Calculated properties

crystal  system  theory  remark  isotropic hf interaction constant a of ⁶⁹Ga [MHz]  ⁶⁹Ga anisotropic hyperfine parameter b (A∥ = a + 2b) [MHz]
hexagonal GaN  Ga vacancy complexed with Al at the Ga position, charge -1, spin 1, about C1 symmetry, nucleus: Ga with 4 N at 1.92 to 1.96 Å, 1.92 Å from the atom with the most spin, the highest in isotropic coupling's size of 3 such  DD-PBE0 on HSE06 geometries  the isotropic part lacks core polarization  -48.8  0.45